Computed values

Compound, Symmetry, Theory, ρ_calc [g/cm3], avg. NN distance r_NN [Å], Unit-cell edge length a [Å], Lattice constant b [Å], Lattice constant c [Å], Average distance from the Cd site to its 2 nearest neighbors [Å]
BaCdLa2O5, "Immm, #71", r2SCAN, 6.577, 2.347, 4.081, 6.101, 12.32, 2.041